DFT results

tetragonal AgFeAs [P4/nmm], (0 0 1)-oriented surface, 12.2 Å thin film; DFT-PBE (remark: doubtful); surface energy: 0.7 J/m^2